Computed values

crystal	symmetry	theory	formation energy [eV atom⁻¹]
MoTaTe4	Amm2, no. 38	r2SCAN+rVV10	-0.33